Calculated properties

1. hR24-tungsten triboride, face: (0 0 1): r2SCAN meta-GGA E_surf of the energetically most favourable (001) termination 3.27 J m⁻²
2. zinc-blende magnesium selenide (F-43m, no. 216): r2SCAN+rVV10 E_surf of the energetically most favourable (001) termination 0.951 J m⁻²
3. chalcopyrite copper aluminium diselenide: r2SCAN+rVV10 E_surf of the energetically most favourable (001) termination 0.71 J m⁻², WF of the (001) termination with the lowest surface energy 5.26 eV
4. Pt1 Sn1 Te1 (P213, no. 198): r2SCAN+rVV10 E_surf of the energetically most favourable (001) termination 0.653 J m⁻²
5. WC-type niobium mononitride, face: (0 0 1): r2SCAN meta-GGA E_surf of the energetically most favourable (001) termination 3.43 J m⁻², WF of the (001) termination with the lowest surface energy 5.49 eV
6. Al4 Sr1 (I4/mmm, no. 139), face: (0 0 1): r2SCAN meta-GGA E_surf of the energetically most favourable (001) termination 0.56 J m⁻², WF of the (001) termination with the lowest surface energy 2.24 eV
7. Ge2 Ir2 Sr1 (I4/mmm, no. 139), face: (0 0 1): r2SCAN meta-GGA E_surf of the energetically most favourable (001) termination 0.75 J m⁻², WF of the (001) termination with the lowest surface energy 2.47 eV
8. lanthanum arsenate (I41/a, no. 88): r2SCAN+rVV10 E_surf of the energetically most favourable (001) termination 0.967 J m⁻²
9. C2 Ga1 Ti3 (P63/mmc, no. 194), face: (0 0 1): r2SCAN meta-GGA E_surf of the energetically most favourable (001) termination 1.77 J m⁻², WF of the (001) termination with the lowest surface energy 4.53 eV
10. stannite Cu2CdSnSe4 (I-42m), face: (0 0 1): r2SCAN+rVV10 E_surf of the energetically most favourable (001) termination 0.40 J m⁻²
11. YAG (Y3Al5O12) (Ia-3d), face: (0 0 1): DFT (PBEsol) E_surf of the energetically most favourable (001) termination 1.49 J m⁻²